Calculated properties

tetragonal Y₂IrCu in #123 by r²SCAN -> N(EF) with SOC 0.58 per eV per atom, E_coh with spin-orbit coupling 5.18 eV atom⁻¹